Computed values

monoclinic ordered Fr2Se0.5S2.5 (space group Cm, #8) by DD-RSH-CAM → calculated band gap 3.33 eV
orthorhombic TiNb (space group Cmmm, #65) by r2SCAN-L → volume per atom 17.4 Å3/atom
rhombohedral BaPdAlGa (space group R3m, #160) by DFT (PBEsol) → density of states within about 0.2 eV of the Fermi energy 0.769 states/eV per atom, average v_F 3.736 10⁵ m/s, polycrystalline shear modulus in the Voigt-Reuss-Hill approximation 23.34 GPa, E_VRH 61.56 GPa, C11 119.4 GPa, C12 56.08 GPa
cubic CaZnAl4 (space group F-43m, #216) by DFT (PBEsol) → volume per atom 19.3 Å3/atom
CuGePS (space group R3m) by WC → volume per atom 18.8 Å3/atom
2H-WS2 (space group P6_3/mmc, #194), biaxial ε_∥ = +1%, (0001) plane by vdW-DF3-opt1 → strain energy E_s 2.966 meV/atom, average of the two in-plane principal stresses (tension taken as positive) 2.861 GPa
tetragonal AlAs (space group P4/nmm, #129) by rVV10 → theoretical density 3.620 g/cc, average distance from each atom to its closest neighbor 2.564 angstrom, a-axis lattice constant 4.056 angstrom, c-axis lattice parameter 5.684 angstrom, mean bond length between the Al site and its 4 nearest neighbours 2.564 angstrom; vs lab value: AlAs (cubic, F-43m): density = 3.76 g/cm³ (300 K)
monoclinic Na2TiCrSe4 (space group P2/m, #10) by WC → spin polarisation near the Fermi level 98.89 %, largest on-site spin moment 3.375 Bohr magnetons
monoclinic ordered Zn0.5Hg0.5Se0.5S0.25Te0.25 (space group Pm, #6) by DFT-LDA → formation energy per atom -0.40 eV per atom
rhombohedral Sc2Co3Ga (space group R-3m, #166), at 5 GPa by DFT (r2SCAN) → volume per atom 13.4 Å3/atom
Sc4Bi2AsTe (space group Cmmm) by hybrid DFT (HSE06) (remark: without LO-TO splitting) → ω_max(Γ) 260 1/cm
tetragonal Cs2GeCl5I (space group I4mm, #107), biaxial ε_∥ = +1.5%, (110) plane by DFT (r2SCAN) → frequency of the lowest Γ-point optical mode (negative values denote imaginary frequencies) 32.35 1/cm, mean clamped-ion dielectric constant 2.987, orientationally averaged refractive index in the long-wavelength limit 1.728
orthorhombic AgSbSe2S (space group Cmc2_1, #36) by DFT (PBEsol) (remark: doubtful: the cell and its end members may not have kept one structure) → enthalpy of mixing ΔH_mix from the Cmcm end members AgSbSe3 and AgSbS3 14.75 meV/atom
monoclinic AuAsTe4 (space group C2/m, #12), [100] axis strained uniaxially by -0.75% by DFT (PBEsol) → longest Au–neighbour distance in the first coordination sphere 2.842 angstrom, average transverse strain 0.300 %
cubic Ni5Al3 (space group Im-3m, #229) by PBEsol+DMFT → largest long-lived d-shell local moment in the paramagnetic state 0.115 Bohr magnetons, highest instantaneous on-site magnetic moment of the d electrons 1.027 Bohr magnetons, effective mass enhancement 1.356
tetragonal Yb2ScInO (space group P4/mmm, #123) by hybrid DFT (HSE06) → volume per atom 21.1 Å3/atom